With PBEsol+DMFT, we obtain for a free-standing 2D crystal of VSn4Se10 [No. 12] (layer number N = 1) a largest local d moment surviving at long times in the paramagnet of 1.117 μ_B, a max. d-shell μ_inst of 1.986 μ_B and a m*/m_band of 1.806. With PBEsol+DMFT, we obtain for Mn substituting for Co (site 1 of 2) in MgCo [No. 227] (1 out of 12) a largest local d moment surviving at long times in the paramagnet of 2.485 μ_B and a max. d-shell μ_inst of 2.900 μ_B. With PBEsol+DMFT, we obtain for Pt substituting for Ag in AgMnTiS4 [Imma] (1 in 4) a largest local d moment surviving at long times in the paramagnet of 3.264 μ_B and a max. d-shell μ_inst of 3.494 μ_B. Calculations on Mn5Ge [No. 65] with PBEsol+DMFT yield a largest local d moment surviving at long times in the paramagnet of 2.645 μ_B and a max. d-shell μ_inst of 3.015 μ_B.